Calculated properties

| Compound | Symmetry | Case | Functional | Remark | Result |
|---|---|---|---|---|---|
| ZrSn2S5Se | P3m1 | -0.8% biaxial strain in the (0001) plane | r²SCAN+D3(BJ) | - | energy relative to the unstrained cell 1.525 meV/atom; mean in-plane stress, positive in tension -1.322 GPa |
| orthorhombic TiAu$_5$ | Cmmm, No. 65 | - | HSEsol | - | volume 16.8 Å³/atom |
| tetragonal V$_3$Ta$_2$MoC$_6$ | P4mm, No. 99 | - | PBEsol | - | elastic constant C33 671.1 GPa; elastic constant C44 167.0 GPa; Poisson's ratio (Hill average) 0.231; longitudinal speed of sound in a polycrystal 7.970 km/s; transverse speed of sound in a polycrystal 4.716 km/s; elastic Debye temperature 725.4 K |
| rhombohedral Sc$_2$ZnO$_4$ | R3m, No. 160 | - | LDA | - | hole mass (harmonic mean over directions) 1.023 m_e |
| SrFeOsO6 | P312 | - | AM05 | doubtful | volume 13.1 Å³/atom |
| orthorhombic W$_2$B$_3$ | Imm2, No. 44 | - | r2SCAN | - | resistivity at 300 K 13.7 μΩ cm |
| monoclinic NiPtAu$_2$ | P2/m, No. 10 | - | MACE-MPA-0 (machine-learned potential) | - | volume 15.8 Å³/atom |
| rhombohedral Ba$_2$AuO$_2$F | R$\bar{3}$m, No. 166 | - | r2SCAN | doubtful | lattice constant c 25.17 Å |
| monoclinic SiC$_3$O$_8$ | C2, No. 5 | - | PBEsol | - | volume 10.0 Å³/atom |
| cubic TiTaMoRh | F$\bar{4}$3m, No. 216 | - | r2SCAN | - | mean Fermi velocity 3.992 10⁵ m/s; Drude plasma energy (mean over directions) 3.860 eV; resistivity times mean free path, ρλ (mean over directions) 18.81 10⁻¹⁶ Ω m² |
| LaGaAl | C2/m | - | HSE06 | - | density of states within about 0.2 eV of the Fermi level 0.375 states/eV per atom |
| cubic CaLaAgGa | F$\bar{4}$3m, No. 216 | - | LDA | - | density of states within about 0.2 eV of the Fermi level 0.666 states/eV per atom; mean Fermi velocity 4.474 10⁵ m/s |
| cubic VCoSi | F$\bar{4}$3m, No. 216 | - | r2SCAN | - | calculated smallest direct gap 1.362 eV |
| tetragonal CsCd$_4$As$_3$ | P4/mmm, No. 123 | - | HSE06 | - | calculated band gap 0.82 eV |
| rhombohedral SrFeF$_6$ | R$\bar{3}$, No. 148 | - | r²SCAN+rVV10 | - | spin polarisation near the Fermi level 100 %; largest spin moment on one atom 3.389 μB |
| PbZn4Se5 | Imm2 | - | PBEsol+D3(BJ) | - | electron effective mass 0.68 m_e |